Computed values

cubic Mg2Ge(110) covered by rhombohedral SrCN2(01-12), lattice match 2; r2SCAN+rVV10 with HSE06 band edges; valence band offset ΔEv (positive if lower in Mg2Ge): -2.94 eV; conduction band offset ΔEc (positive if lower in Mg2Ge): 1.05 eV
tetragonal CuGaS2(110) covered by rhombohedral RbIO3(11-20), lattice match 2; r2SCAN+rVV10 with HSE06 band edges; valence band offset ΔEv (positive if lower in CuGaS2): -1.89 eV; conduction band offset ΔEc (positive if lower in CuGaS2): -0.484 eV
orthorhombic LaAsTe(001) covered by cubic KZnF3(100); r2SCAN+rVV10 with HSE06 band edges; valence band offset ΔEv (positive if lower in LaAsTe): -5.27 eV; conduction band offset ΔEc (positive if lower in LaAsTe): 0.657 eV
tetragonal Sr2ZnN2(001) covered by cubic KMnF3(100); r2SCAN+rVV10 with HSE06 band edges; valence band offset ΔEv (positive if lower in Sr2ZnN2): -1.35 eV; conduction band offset ΔEc (positive if lower in Sr2ZnN2): 2.11 eV
rhombohedral BaTiO3(11-20) covered by tetragonal InGaSb2(100) [zincblende (110)]; r2SCAN+rVV10 with HSE06 band edges; valence band offset ΔEv (positive if lower in BaTiO3): 3.05 eV; conduction band offset ΔEc (positive if lower in BaTiO3): -0.505 eV
P-1 Ca2V2O7(101) on C2/c Nb2O5(111); r2SCAN+rVV10 with HSE06 band edges; valence band offset ΔEv (positive if lower in Nb2O5): -0.172 eV; conduction band offset ΔEc (positive if lower in Nb2O5): 0.232 eV
tetragonal InGaP2(100) [zincblende (110)] covered by cubic KZnF3(110); r2SCAN+rVV10 with HSE06 band edges; valence band offset ΔEv (positive if lower in InGaP2): -3.74 eV; conduction band offset ΔEc (positive if lower in InGaP2): 0.858 eV
rhombohedral CaMgC2O6(10-11) covered by monoclinic Ta2O5(100); r2SCAN+rVV10 with HSE06 band edges; valence band offset ΔEv (positive if lower in CaMgC2O6): -0.0946 eV; conduction band offset ΔEc (positive if lower in CaMgC2O6): -2.61 eV